{"formula": "(0001) face of beta-Si3N4 bearing 6.0 fluorine atoms and 6.0 NH per square nanometer", "case": "ligand transfer F* + AlCl2(CH3) → Cl* + AlFCl(CH3), which hands Cl to a top Si atom (originally bonded to 3 N and 1 F), 1.50 nm² supercell", "xc": "r2SCAN+rVV10", "Cl-Si distance of the newly formed bond in the product [Å]": 2.07}